Relaxed structures from a DFT study of interstitial Ni at the P core of the 90° Shockley partial in GaP (F-43m)

They can include metastable forms and reference structures, such as a clean host or a free molecule. Learned potentials proposed many of the starting structures, and made any amorphous part.

The defect in the dipole's cell (Ga288NiP288, charge +2), relaxed in r2SCAN:
577
Lattice="18.8726 -18.9398 0.0166 21.1277 18.9398 -0.0294 0 0 15.4207" pbc="T T T"
Ga 17.308 -12.219 0.008
P 10.559 -9.871 0.016
P 17.277 -9.854 0.007
Ga 19.507 -9.068 0.006
P 19.542 -6.705 0.009
P 26.162 -6.712 0.006
Ga 28.379 -5.956 0.027
Ga 8.264 -5.902 0.011
Ga 15.096 -5.903 0.003
Ga 21.77 -5.915 0.006
P 34.846 -3.656 -0.001
P 21.887 -3.55 0.006
P 28.447 -3.591 0.025
P 8.181 -3.535 0.007
P 15.214 -3.538 0.001
Ga 3.661 -2.766 0.003
Ga 17.487 -2.756 0.006
Ga 24.115 -2.755 0.001
P 3.334 -0.403 0.025
P 17.799 -0.404 0.012
Ga 7.585 0.423 0.041
P 34.105 2.705 0.009
P 20.322 2.757 0.001
P 13.816 2.891 0.003
Ga 16.011 3.616 0.006
Ga 22.564 3.559 -0.002
Ga 36.321 3.562 -0.01
P 29.435 5.838 0.017
P 22.678 5.919 -0.002
P 16.075 5.955 0.009
Ga 18.283 6.724 0
Ga 24.918 6.7 0.002
Ga 31.679 6.672 -0.008
P 11.672 9.064 -0.007
P 18.299 9.075 0.003
P 24.954 9.067 -0.004
Ga 13.882 9.825 0.027
Ga 20.508 9.867 -0.007
Ga 27.189 9.855 0.008
P 20.468 12.228 -0.012
P 27.164 12.226 -0.01
Ga 16.057 12.94 -0.003
Ga 22.682 13.016 -0.016
Ga 18.135 16.146 -0.02
Ga 29.409 3.438 0.051
P 13.854 12.169 0.066
Ga 30.676 -2.904 0.241
Ga 13.389 0.596 0.234
P 31.312 -0.641 0.857
Ga 11.156 0.622 1.286
P 33.385 -0.622 1.687
P 11.762 -3.429 1.804
P 10.563 2.854 1.827
P 16.342 -16.171 1.934
Ga 18.553 -15.366 1.934
P 18.435 -13.009 1.932
P 25.048 -12.979 1.918
Ga 13.915 -12.257 1.935
Ga 20.648 -12.218 1.93
P 13.91 -9.868 1.931
P 20.615 -9.86 1.931
P 27.221 -9.851 1.921
Ga 16.154 -9.07 1.936
Ga 22.828 -9.066 1.931
Ga 29.443 -9.133 1.934
Ga 9.44 -9.046 1.946
P 29.436 -6.803 1.94
P 16.192 -6.695 1.942
P 22.857 -6.71 1.932
P 9.45 -6.647 1.933
Ga 18.44 -5.914 1.937
Ga 25.073 -5.933 1.93
Ga 11.706 -5.827 1.879
P 25.165 -3.573 1.926
P 4.821 -3.543 1.94
P 18.561 -3.549 1.943
Ga 20.81 -2.75 1.93
Ga 27.38 -2.82 1.94
Ga 14.114 -2.706 1.913
P 27.706 -0.461 1.87
P 21.121 -0.396 1.914
Ga 23.386 0.405 1.865
Ga 37.784 0.412 1.888
P 4.08 2.767 1.917
P 17.032 2.763 1.936
P 23.69 2.757 1.911
Ga 32.845 3.423 1.926
Ga 25.974 3.52 1.914
Ga 6.242 3.618 1.884
Ga 19.251 3.558 1.933
Ga 12.726 3.696 1.9
P 32.796 5.829 1.913
P 19.357 5.917 1.93
P 26.052 5.892 1.92
P 12.769 6.014 1.929
Ga 14.988 6.729 1.936
Ga 21.578 6.714 1.926
Ga 8.369 6.757 1.881
P 14.989 9.067 1.949
P 21.612 9.077 1.924
P 28.336 9.051 1.929
Ga 17.195 9.845 1.934
Ga 23.837 9.866 1.922
P 17.157 12.196 1.934
P 23.81 12.233 1.915
Ga 19.353 13.001 1.919
Ga 26.037 13.028 1.918
P 19.246 15.36 1.906
Ga 21.437 16.166 1.899
P 21.142 18.53 1.889
Ga 31.637 -6.068 2.047
Ga 33.775 -2.947 1.95
Ga 7.051 -2.725 1.967
P 14.589 -0.383 1.998
Ga 4.423 0.414 1.957
Ga 16.804 0.404 1.968
Ga 28.313 6.655 1.951
P 6.714 -0.36 2.054
P 30.489 2.65 2.052
P 31.605 -3.737 2.184
Ga 29.858 0.366 2.398
P 11.213 -0.343 3.528
Ga 26.596 0.379 3.748
Ga 34.344 0.384 3.718
P 12.812 -6.637 3.835
Ga 24.113 -2.766 3.848
Ga 10.715 -2.667 3.776
P 3.313 -0.413 3.848
P 24.382 -0.409 3.823
P 36.635 -0.415 3.759
Ga 1.081 0.408 3.835
P 34.064 2.732 3.833
P 13.732 2.78 3.82
P 7.314 2.901 3.836
Ga 22.584 3.557 3.841
Ga 36.31 3.554 3.821
Ga 9.508 3.683 3.764
P 22.692 5.922 3.847
P 9.473 6.01 3.802
Ga 24.935 6.707 3.845
Ga 31.681 6.667 3.848
P 24.974 9.082 3.844
Ga 27.215 9.881 3.849
P 20.46 12.215 3.847
P 27.215 12.273 3.839
Ga 22.671 13.006 3.84
P 22.558 15.367 3.83
Ga 18.141 16.167 3.828
P 19.661 -16.173 3.86
Ga 21.857 -15.366 3.861
P 15.074 -13.023 3.858
P 21.75 -13.014 3.858
Ga 17.306 -12.226 3.858
Ga 23.948 -12.22 3.855
P 10.56 -9.875 3.867
P 17.279 -9.862 3.859
P 23.911 -9.872 3.857
Ga 19.509 -9.073 3.858
Ga 26.117 -9.103 3.851
Ga 12.793 -9.034 3.852
P 26.118 -6.767 3.858
P 19.545 -6.711 3.86
Ga 28.339 -6.088 3.865
Ga 15.079 -5.878 3.868
Ga 21.771 -5.917 3.857
Ga 8.331 -5.809 3.864
P 28.329 -3.769 3.853
P 21.887 -3.556 3.854
P 34.862 -3.634 3.89
P 15.171 -3.505 3.879
P 8.345 -3.39 3.862
Ga 3.637 -2.776 3.858
Ga 17.464 -2.742 3.869
P 17.804 -0.392 3.92
Ga 13.48 0.416 3.902
Ga 20.063 0.404 3.868
P 27.073 2.711 3.866
P 20.34 2.76 3.853
Ga 15.951 3.555 3.855
P 16.043 5.913 3.864
P 29.427 5.853 3.909
Ga 18.259 6.697 3.856
Ga 11.68 6.759 3.855
P 11.67 9.087 3.861
P 18.286 9.053 3.858
Ga 13.895 9.801 3.89
Ga 20.496 9.854 3.852
P 13.88 12.131 3.93
Ga 16.061 12.952 3.872
Ga 7.635 0.599 4.014
Ga 29.404 3.466 3.972
Ga 30.448 -2.931 4.099
P 29.869 -0.622 4.646
Ga 10.073 0.618 5.307
P 27.794 -0.609 5.519
P 33.451 -0.465 5.679
Ga 37.746 0.404 5.7
P 10.526 2.874 5.702
Ga 8.375 6.751 5.743
P 21.134 18.538 5.726
P 16.316 -16.175 5.78
Ga 18.537 -15.374 5.785
P 18.426 -13.015 5.788
P 25.049 -12.976 5.791
Ga 13.952 -12.214 5.786
Ga 20.642 -12.225 5.788
P 20.608 -9.866 5.788
P 27.224 -9.851 5.779
P 13.927 -9.84 5.777
Ga 16.169 -9.059 5.785
Ga 22.821 -9.076 5.784
Ga 29.44 -9.112 5.805
Ga 9.439 -9.046 5.793
P 29.435 -6.779 5.812
P 16.204 -6.693 5.783
P 22.845 -6.722 5.787
P 9.448 -6.648 5.792
Ga 25.06 -5.961 5.786
Ga 18.449 -5.913 5.786
Ga 11.702 -5.831 5.779
P 4.808 -3.561 5.777
P 18.571 -3.552 5.785
P 25.129 -3.609 5.784
P 11.75 -3.431 5.775
Ga 27.34 -2.918 5.763
Ga 20.818 -2.754 5.783
Ga 33.743 -2.833 5.79
Ga 7.032 -2.741 5.772
Ga 14.073 -2.682 5.825
P 6.545 -0.399 5.83
P 21.13 -0.401 5.79
Ga 4.324 0.416 5.78
Ga 16.662 0.409 5.835
Ga 23.363 0.416 5.764
P 4.079 2.774 5.771
P 17.012 2.759 5.786
P 23.671 2.765 5.776
Ga 19.242 3.548 5.774
Ga 25.941 3.543 5.766
Ga 32.934 3.541 5.798
Ga 6.249 3.623 5.791
Ga 12.751 3.605 5.763
P 19.353 5.911 5.781
P 26.042 5.91 5.78
P 32.848 5.908 5.774
P 12.755 5.951 5.773
Ga 14.971 6.705 5.797
Ga 21.577 6.707 5.772
Ga 28.296 6.689 5.811
P 14.983 9.049 5.818
P 21.611 9.07 5.776
P 28.329 9.072 5.785
Ga 17.192 9.829 5.788
Ga 23.837 9.857 5.77
P 17.162 12.178 5.79
P 23.805 12.223 5.765
Ga 19.352 13.005 5.774
Ga 26.032 13.014 5.761
P 19.243 15.368 5.762
Ga 21.435 16.173 5.757
Ga 31.644 -6.051 5.864
P 31.616 -3.713 5.94
P 14.352 -0.325 5.942
P 30.695 2.702 5.915
Ga 31.31 0.411 6.178
P 9.768 -0.396 7.425
Ga 10.41 -2.703 7.624
P 24.516 -0.41 7.631
Ga 26.816 0.374 7.58
Ga 34.546 0.378 7.572
Ga 9.489 3.668 7.647
P 19.655 -16.174 7.713
Ga 21.853 -15.37 7.715
P 15.082 -13.008 7.716
P 21.755 -13.011 7.714
Ga 17.311 -12.216 7.718
Ga 23.949 -12.188 7.711
P 10.56 -9.863 7.724
P 17.279 -9.851 7.717
P 23.926 -9.841 7.713
Ga 12.802 -9.052 7.708
Ga 19.508 -9.067 7.716
Ga 26.139 -9.066 7.706
P 12.837 -6.67 7.689
P 19.543 -6.704 7.718
P 26.159 -6.715 7.715
Ga 28.378 -5.965 7.732
Ga 8.265 -5.901 7.72
Ga 15.097 -5.901 7.713
Ga 21.771 -5.915 7.715
P 21.887 -3.551 7.713
P 28.44 -3.601 7.724
P 34.836 -3.643 7.709
P 8.181 -3.534 7.718
P 15.214 -3.536 7.711
Ga 3.662 -2.766 7.715
Ga 17.487 -2.755 7.716
Ga 24.117 -2.759 7.704
P 3.334 -0.403 7.739
P 17.798 -0.404 7.722
P 36.752 -0.42 7.656
Ga 1.069 0.404 7.706
Ga 20.04 0.404 7.7
P 27.095 2.72 7.676
P 34.097 2.722 7.707
P 7.341 2.789 7.694
P 20.315 2.757 7.705
P 13.816 2.891 7.714
Ga 16.011 3.615 7.717
Ga 22.552 3.562 7.692
Ga 36.32 3.569 7.692
P 22.676 5.921 7.704
P 29.433 5.852 7.733
P 9.466 5.995 7.668
P 16.075 5.954 7.723
Ga 11.68 6.734 7.698
Ga 18.283 6.723 7.712
Ga 24.915 6.703 7.702
Ga 31.68 6.683 7.702
P 11.671 9.066 7.707
P 18.3 9.074 7.717
P 24.953 9.069 7.702
Ga 13.882 9.826 7.745
Ga 20.509 9.867 7.705
Ga 27.187 9.859 7.707
P 20.469 12.228 7.702
P 27.164 12.228 7.697
Ga 16.052 12.949 7.708
Ga 22.683 13.016 7.695
P 22.575 15.379 7.685
Ga 18.128 16.152 7.69
Ga 7.585 0.423 7.752
Ga 29.404 3.453 7.79
P 13.852 12.172 7.788
Ga 30.667 -2.918 7.92
Ga 13.389 0.596 7.946
P 31.301 -0.624 8.369
Ga 11.157 0.622 8.998
P 33.33 -0.592 9.347
P 11.763 -3.428 9.514
P 10.564 2.855 9.538
P 16.336 -16.168 9.64
Ga 18.549 -15.366 9.643
P 18.434 -13.009 9.642
P 25.049 -12.977 9.628
Ga 13.931 -12.237 9.646
Ga 20.647 -12.219 9.641
P 13.917 -9.854 9.641
P 20.614 -9.861 9.641
P 27.222 -9.847 9.632
Ga 16.16 -9.062 9.647
Ga 22.827 -9.069 9.642
Ga 29.443 -9.123 9.647
P 22.854 -6.714 9.642
P 9.451 -6.644 9.643
Ga 18.443 -5.912 9.648
Ga 25.068 -5.941 9.64
Ga 11.707 -5.825 9.59
P 25.151 -3.583 9.634
Ga 27.365 -2.852 9.643
Ga 33.747 -2.915 9.646
Ga 20.813 -2.75 9.64
Ga 14.116 -2.705 9.623
P 27.667 -0.501 9.567
P 21.124 -0.397 9.62
Ga 23.39 0.402 9.571
Ga 37.763 0.413 9.599
P 4.08 2.767 9.628
P 17.032 2.761 9.646
P 23.656 2.756 9.609
Ga 25.919 3.527 9.596
Ga 32.866 3.47 9.631
Ga 6.242 3.62 9.595
Ga 19.251 3.557 9.641
Ga 12.728 3.697 9.612
P 19.358 5.916 9.64
P 26.043 5.899 9.623
P 32.818 5.862 9.619
P 12.77 6.015 9.641
Ga 14.988 6.73 9.649
Ga 21.578 6.714 9.635
Ga 28.297 6.687 9.642
Ga 8.37 6.76 9.592
P 21.613 9.076 9.634
P 28.331 9.071 9.635
Ga 17.194 9.849 9.644
Ga 23.838 9.866 9.63
P 17.154 12.201 9.643
P 23.811 12.233 9.625
Ga 19.351 13.004 9.63
Ga 26.038 13.028 9.627
P 19.241 15.364 9.617
Ga 21.433 16.169 9.61
P 21.128 18.532 9.601
Ga 9.442 -9.042 9.655
P 29.432 -6.79 9.655
P 16.195 -6.69 9.652
P 4.822 -3.543 9.651
P 18.563 -3.547 9.652
Ga 7.052 -2.724 9.678
P 14.59 -0.382 9.709
Ga 4.424 0.415 9.669
Ga 16.805 0.403 9.679
P 14.989 9.069 9.665
Ga 31.626 -6.034 9.76
P 6.715 -0.359 9.766
P 30.55 2.683 9.757
P 31.576 -3.691 9.898
Ga 29.83 0.311 9.867
P 11.215 -0.343 11.24
Ga 34.287 0.394 11.44
P 12.813 -6.634 11.546
Ga 10.716 -2.666 11.487
P 24.388 -0.407 11.531
P 36.597 -0.412 11.465
Ga 1.076 0.408 11.543
Ga 26.609 0.378 11.466
P 26.989 2.73 11.55
P 34.064 2.743 11.541
P 13.734 2.78 11.531
P 7.315 2.903 11.546
Ga 29.237 3.606 11.543
Ga 36.31 3.553 11.532
Ga 9.508 3.685 11.475
P 9.474 6.013 11.512
P 22.557 15.367 11.539
Ga 18.127 16.173 11.534
P 19.658 -16.173 11.57
Ga 21.855 -15.365 11.57
P 15.076 -13.022 11.569
P 21.75 -13.013 11.569
Ga 17.307 -12.226 11.569
Ga 23.949 -12.217 11.565
P 10.562 -9.869 11.58
P 17.28 -9.861 11.57
P 23.914 -9.869 11.568
Ga 19.509 -9.073 11.57
Ga 26.119 -9.095 11.563
Ga 12.796 -9.029 11.564
P 26.122 -6.757 11.57
P 19.546 -6.71 11.571
Ga 28.342 -6.063 11.582
Ga 15.081 -5.877 11.579
Ga 21.771 -5.917 11.569
Ga 8.332 -5.808 11.576
P 28.329 -3.739 11.575
P 21.887 -3.555 11.565
P 34.844 -3.619 11.587
P 15.172 -3.504 11.59
P 8.345 -3.39 11.574
Ga 3.636 -2.776 11.568
Ga 24.113 -2.765 11.561
Ga 17.466 -2.742 11.58
P 3.309 -0.413 11.557
P 17.807 -0.393 11.63
Ga 13.481 0.416 11.612
Ga 20.068 0.402 11.579
P 20.335 2.758 11.564
Ga 15.954 3.554 11.567
Ga 22.575 3.557 11.553
P 16.045 5.911 11.574
P 22.69 5.922 11.557
P 29.423 5.921 11.615
Ga 18.261 6.696 11.566
Ga 24.93 6.71 11.554
Ga 31.708 6.676 11.559
Ga 11.681 6.763 11.565
P 11.669 9.093 11.572
P 18.287 9.053 11.567
P 24.973 9.084 11.554
Ga 13.89 9.817 11.599
Ga 20.498 9.854 11.562
Ga 27.212 9.887 11.563
P 13.87 12.152 11.64
P 20.46 12.215 11.556
P 27.215 12.277 11.551
Ga 16.053 12.965 11.576
Ga 22.672 13.005 11.55
Ga 7.636 0.6 11.725
Ga 30.427 -2.84 11.823
Ni 30.219 1.517 11.752
P 29.854 -0.543 12.536
Ga 10.074 0.619 13.016
P 27.753 -0.593 13.28
P 33.447 -0.486 13.426
Ga 37.732 0.402 13.405
P 10.527 2.874 13.411
P 21.126 18.538 13.432
P 16.313 -16.176 13.493
Ga 18.535 -15.376 13.496
P 18.425 -13.017 13.5
P 25.049 -12.974 13.502
Ga 13.951 -12.218 13.497
Ga 20.641 -12.226 13.499
P 20.608 -9.867 13.499
P 13.927 -9.843 13.488
P 27.225 -9.847 13.489
Ga 16.168 -9.061 13.496
Ga 22.82 -9.076 13.495
Ga 29.44 -9.103 13.516
Ga 9.441 -9.046 13.509
P 29.433 -6.769 13.525
P 16.204 -6.694 13.494
P 22.844 -6.722 13.499
P 9.448 -6.649 13.504
Ga 25.059 -5.959 13.499
Ga 18.449 -5.914 13.498
Ga 11.702 -5.831 13.491
P 4.808 -3.562 13.488
P 18.572 -3.553 13.497
P 25.124 -3.609 13.501
P 11.75 -3.431 13.486
Ga 27.329 -2.906 13.493
Ga 20.819 -2.755 13.495
Ga 33.747 -2.84 13.508
Ga 7.032 -2.741 13.483
Ga 14.074 -2.682 13.536
P 6.545 -0.399 13.539
P 21.134 -0.402 13.502
Ga 4.324 0.417 13.487
Ga 16.664 0.408 13.546
Ga 23.37 0.411 13.479
P 4.079 2.775 13.48
P 17.015 2.758 13.498
P 23.658 2.764 13.491
Ga 19.246 3.548 13.489
Ga 32.942 3.522 13.516
Ga 6.249 3.625 13.501
Ga 12.752 3.606 13.473
Ga 25.915 3.553 13.487
P 19.355 5.91 13.492
P 26.034 5.916 13.491
P 32.85 5.895 13.488
P 12.756 5.951 13.481
Ga 14.971 6.707 13.504
Ga 21.579 6.705 13.486
Ga 28.283 6.7 13.541
Ga 8.375 6.754 13.453
P 14.982 9.052 13.521
P 21.612 9.069 13.487
P 28.327 9.079 13.5
Ga 17.192 9.832 13.494
Ga 23.837 9.856 13.483
P 17.159 12.182 13.492
P 23.806 12.222 13.476
Ga 19.35 13.006 13.481
Ga 26.031 13.013 13.474
P 19.238 15.369 13.465
Ga 21.432 16.173 13.464
Ga 31.636 -6.02 13.575
P 31.602 -3.676 13.652
P 14.354 -0.325 13.652
P 30.755 2.607 13.659
Ga 31.346 0.357 14.105
P 9.767 -0.396 15.133
Ga 10.409 -2.704 15.334
Ga 26.812 0.383 15.311
Ga 34.559 0.361 15.302
P 19.655 -16.174 15.423
Ga 21.853 -15.37 15.425
P 15.078 -13.014 15.428
P 21.756 -13.011 15.425
Ga 23.949 -12.187 15.421
P 23.927 -9.839 15.423
Ga 12.8 -9.057 15.419
Ga 26.14 -9.064 15.417
P 12.836 -6.673 15.401
P 24.515 -0.408 15.356
P 36.765 -0.426 15.372
Ga 1.069 0.404 15.41
Ga 20.042 0.404 15.412
P 27.094 2.727 15.376
P 7.341 2.789 15.403
Ga 9.489 3.667 15.356
P 9.466 5.995 15.377
Ga 11.68 6.732 15.406
P 22.574 15.379 15.392
